Simulation summary

A two-dimensional (2D) nanosheet of ordered PbSe0.5Te0.5 was studied in LDA, where its effective mass of electrons equals 0.14 m_0. Within HSE06, Zr2Te (Cmcm) (-1.5% biaxial strain in the (010) plane) is found to have a D(E) averaged from about 0.2 eV below to about 0.2 eV above EF of 0.400 states/eV per atom, a strain energy Es of 6.012 meV per atom and an average in-plane stress (tensile positive) of -3.037 GPa. PbHgS2 (C2/m) was studied in MACE-MPA-0 (machine-learned potential), where its formation energy from the elements equals -0.2 eV/atom. Within QSGW, Al6Si5 (R-3c) is found to have a theoretical direct gap Eg,dir of 1.380 eV. Within r2SCAN, In7Te10 (R32) (+0.75% biaxial strain in the (0001) plane) is found to have a theoretical direct gap Eg,dir of 1.343 eV. Sr6SnO8 (Fm-3m) was studied in SevenNet-0 (machine-learned potential), where its bulk modulus equals 85 GPa. Within HSE06, PbFe2ZrO6 (R32) (on the lattice of PbAl2ZrO6) is found to have a total magnetic moment per atom of 1.0 μ_B/atom. FeV2S6 (C2/m) (uniaxial strain ε = +1% along [010]) was studied in r2SCAN+D3(BJ), where its volume equals 17 A^3/atom. Mn2GeBr6 (P-31c) was studied in r2SCAN (remark: doubtful: it includes the strain energy of another functional's geometry), where its total energy with respect to the P-31m configuration with 67% unlike-atom pairs equals -0.026 meV per atom. Within MS2, Na2TlPTe4 (I-42m) is found to have a hole effective mass (harmonic mean over directions) of 0.639 m_0. Ta3Mn8Zn (P3m1) was studied in MACE-MPA-0 (machine-learned potential), where its volume equals 13 A^3/atom. Nb2CoAl4 (Cm) (spin polarisation off) was studied in HSEsol, where its D(E) averaged from about 0.4 eV below to about 0.4 eV above EF equals 0.389 states/eV per atom.